First-principles data

monoclinic La₄Te₂SeS (space group P2/m)
functional: DFT-r2SCAN
mean bond length at the La site for 6-fold coordination: 3.133 Å

monoclinic LaY₃Bi₂AsTe (space group C2/m)
functional: DFT-r2SCAN
mean bond length at the La site for 6-fold coordination: 3.128 Å
mean bond length at the Y site for 6-fold coordination: 3.128 Å